First-principles data

Formula	Space group	Case	Functional	Remark	Result	expt.
NdOSe	Cmce, no. 64	-	r²SCAN+D4	4f levels left out	calculated bandgap energy 0.76 eV	-
Ruddlesden–Popper Sr3Ti2O7	I4/mmm, no. 139	-	HSE	-	calculated direct band gap 3.73 eV	-
ZrOsSi	Pnma	(101) surface	the study of adsorption in HSE06 (starting from r²SCAN's structures)	-	DFT-HSE06 adsorption energy of atomic hydrogen -1.283 eV	-
ordered Mg0.75Zn0.25Se	P-43m, no. 215	-	r²SCAN+rVV10	-	elongation of the equilibrium crystal shape 1; flatness of the minimum-surface-energy crystal shape 1; fraction of the Wulff shape covered by the predominant {hkl} family 100 %; average surface energy γ_avg of the Wulff particle 0.61 J m⁻²; energy of formation of a 5 nm nanocrystal -1.155 eV atom⁻¹; sphericity of the Wulff shape 0.905	-
Mg3Rh3Ga intermetallic	Cmmm, no. 65	-	DFT-LDA	-	cell volume per atom 15.5 Å³ per atom	-
magnesium zinc tin oxide Mg7Zn24SnO32	P1, no. 1	-	r²SCANh	-	calculated E_gap with SO coupling 1.81 eV; ρ_calc 5.17 g/cm^3; decomposition energy (negative if stable) 51 meV atom⁻¹	-
CuAsSe	Pbcn, no. 60	Cu-on-As antisite	the study of a defect in HSE06 (with r²SCAN's lattice and size correction)	-	defect acceptor ionization energy E_A − E_V calculated with HSE06 0.14 eV; deepest defect transition level measured from the nearer of the VBM and CBM (HSE06) 0.23 eV	-
galena (PbS)	Fm-3m, no. 225	-	r²SCAN+rVV10	-	incompressibility 61 GPa	bulk modulus 62 GPa (298 K, adiabatic)
RbKTeO3	P-3, no. 147	-	r²SCAN	-	formation enthalpy -1.65 eV atom⁻¹	-
SrCoAsH	P4/nmm, no. 129	-	r²SCAN	-	elastic shear modulus 43 GPa; tensile modulus 105 GPa	-
mercury cadmium chromium telluride Hg8Cd3CrTe12	P1, no. 1	(101) face	r²SCAN+rVV10	-	E_surf 0.34 J m⁻²	-
ErTa3O9	P21/m	-	the study of doping limits (r²SCAN, against HSE06's band edges)	-	n-type doping limit (E_CBM − E_F) 0.45 eV; p-type doping limit above the VBM 2.22 eV	-